{"formula": "AlH2I(a) → AlHI(a) + H(a) on the Mo(110) facet", "xc": "harmonic transition-state theory on RPBE//rev-vdW-DF2", "remark": "an adsorbate has partly split", "log10 of the backward rate constant in s⁻¹ (300 °C, per site at unit coverages)": 13.1}
{"formula": "SiH3⁻ formation from Ga(SiH3)3 by gas-phase DEA with loss of neutral Ga(SiH3)2", "xc": "r2SCAN-D4//ωB97X-D3(BJ)", "remark": "not checked against measurements", "thermochemical threshold energy at 0 K [eV]": 1.39}